Within HISS+SOC, the AuK5Cl4 (010) surface [C2/m] (4.4 Å film) is found to have a theoretical band gap of 4.08 eV.
Within r2SCAN+D3(BJ), Bi3LiO4At2 [Amm2] is found to have an average electron effective mass of 0.42 m_0.
Within DFT (LDA), the WTaO4 (100) surface [Pmn21] (8.3 Å film) (remark: doubtful: it includes the strain energy of another functional's geometry) is found to have a surface energy of 1.88 J/m^2.
CuInSn2 [P4/mmm] was studied in DFT (r2SCAN), where its near-Fermi-level density of states (DOS, window half-width ≈ 0.2 eV) equals 0.415 states/eV per atom.
Within DFT-PBEsol, the point defect F_{N} (next to 6 V) in V2Ti2ZrN5 [R-3m] (1 in 20) is found to have a near-Fermi-level density of states (DOS, window half-width ≈ 0.4 eV) of 0.488 states/eV per atom, a spin polarisation of the electronic states near the Fermi level of 0.45 %, a total spin moment per cell of 0.648 Bohr magnetons and a largest local magnetic moment (spin contribution) of 0.489 Bohr magnetons.
The (100) surface of Ta2Nb [I4/mmm] (6.6 Å film) was studied in DFT (r2SCAN), where its avg. NN distance r_NN equals 2.771 Å, its film thickness measured between the outermost atomic centers equals 4.895 Å and its minimum distance between any two atoms equals 2.737 Å.
Sc2MgSi2 [P4/mbm] was studied in DFT (r2SCAN), where its enthalpy of formation equals -0.72 eV atom⁻¹.
The neutral point defect P_{N} (site 3 of 4) in CaP2N4 [Cc] (28-atom cell, from the pure elements) was studied in DFT (r2SCAN), where its formation energy E_f equals 4.25 eV.
Within DFT (r2SCAN), the point defect Hf_{Nb} in Nb4N5 [I4/m] (25% Hf) is found to have a cell parameter a of 7.005 Å, a lattice parameter c of 4.262 Å, an average distance from the dopant site to its 6 nearest neighbors of 2.174 Å and a lattice volume change on a per-atom basis of 3.250 %.
Within r2SCAN+rVV10, the AgYBaSe3 (110) surface [Cmcm] (4.0 Å film) is found to have an ionisation energy of 4.84 eV.
Within HISS, Zr2NbCo4Ge4 [Imm2] is found to have a theoretical band gap of 0.00 eV.
Within DFT (r2SCAN), the point defect Re_{V} in A15 AuV3 (1 in 24) (remark: doubtful) is found to have a spin polarisation of the electronic states near the Fermi level of 22.77 %, a total spin moment per cell of 10.52 Bohr magnetons and a largest local magnetic moment (spin contribution) of 1.255 Bohr magnetons.
Within r2SCAN+rVV10, the point defect N_{S} (next to 2 Mo and 1 Nb) in Mo3NbS3Se5 [Cm] (1 in 6) (remark: doubtful: the average over energy may be far from the value at the Fermi level itself, and can even change the other way) is found to have a near-Fermi-level density of states (DOS, window half-width ≈ 0.4 eV) of 0.309 states/eV per atom.
Ga7Fe5Zr [Cm] was studied in DFT (r2SCAN), where its cell parameter a equals 9.915 Å, its lattice parameter b equals 8.557 Å and its lattice parameter c equals 5.031 Å.
VCu3S2Se2 [Cmm2] was studied in DFT (r2SCAN) (remark: doubtful), where its average electron effective mass equals 1.67 m_0.
the triclinic copper tungstate (110) surface (10.3 Å film) was studied in DFT (LDA) (remark: not the ground state), where its magnetization M equals 0.00 μB/atom.
K2P3 [Fddd] was studied in r2SCAN+D4, where its theoretical widest DOS gap near the Fermi level E_F equals 1.256 eV and its theoretical highest occupied to lowest unoccupied eigenvalue gap equals 1.256 eV.
FeCrVSi [F-43m] was studied in DFT-PBEsol, where its enthalpy of formation equals -0.44 eV atom⁻¹.
Within DFT (r2SCAN), PtPd8Fe2 [C2/m] is found to have a magnetization M of 0.88 μB/atom.
Within DFT (r2SCAN), the neutral point defect Pd_{Cu} in Cu4Pd8La [C2/m] (26-atom cell) is found to have a near-Fermi-level density of states (DOS, window half-width ≈ 0.4 eV) of 0.765 states/eV per atom.
the Ga2MnMg6 (10-10) surface [P-62m] (20.8 Å film) was studied in DFT-PBEsol (remark: not the ground state), where its magnetization M equals 0.34 μB/atom.
A (010) thin film of ordered CaGa1.5Al0.5 (about 9 Å thick (on the ordered crystal's own axes), with Ge for the outermost Al) was studied in DFT (r2SCAN), where its work function Φ equals 3.69 eV.
Mo substituting for Ru (site 1 of 2) in Ba4LaRu3O12 [R-3m] (1 in 6) was studied in SOGGA11 (remark: not the ground state), where its near-Fermi-level density of states (DOS, window half-width ≈ 0.4 eV) equals 0.421 states/eV per atom, its spin polarisation of the electronic states near the Fermi level equals -41.02 %, its total spin moment per cell equals 7.445 Bohr magnetons and its largest local magnetic moment (spin contribution) equals 1.170 Bohr magnetons.
Within hybrid DFT (HSE06), the Hg2CdMgTe4 (11-20) surface [R3m] (9.2 Å film) is found to have an ionisation energy of 5.65 eV.
The point defect Cd_{Ga} in Ga6Ta10N [P-31m] (1 in 12) was studied in PET-OMAD-S (machine-learned potential), where its substitutional energy equals 1.97 eV.
Within SevenNet-l3i5 (machine-learned potential), the point defect Sn_{Si} in CoIrFe4Si2 [P-4m2] (1 in 8) is found to have a substitutional energy of 2.05 eV.
A (100) film of CaAl2Se4 (about 7 Å thick (on the ordered crystal's own axes)) was studied in PBEsol+D3(BJ), where its ionisation energy equals 6.22 eV.
Within DFT-PBEsol, the Co7Ti5 (10-10) surface [P-3m1] (4.1 Å film) is found to have an avg. NN distance r_NN of 2.370 Å, a film thickness measured between the outermost atomic centers of 2.913 Å and a minimum distance between any two atoms of 2.253 Å.
Within r2SCAN+SOC, the CuPd7P2 (100) surface [I4/mmm] (5.8 Å film) (remark: doubtful) is found to have a near-Fermi-level density of states (DOS, window half-width ≈ 0.2 eV) of 0.368 states/eV per atom.
A neutral N vacancy (next to 3 Si and 1 Sn) in SnGe2Si3N8 [R3m] (28-atom cell, from the pure elements) was studied in mBEEF (remark: doubtful: it includes the strain energy of another functional's geometry), where its formation energy E_f equals 3.13 eV.
Within SevenNet-l3i5 (machine-learned potential), the point defect F_{S} (site 3 of 3) in enargite-type Cu3SbS4 (1 in 16) is found to have a substitutional energy of -1.93 eV.
Cd3Sn2SeTe4 [I4/mmm] was studied in DFT-PBEsol, where its near-Fermi-level density of states (DOS, window half-width ≈ 0.4 eV) equals 0.224 states/eV per atom.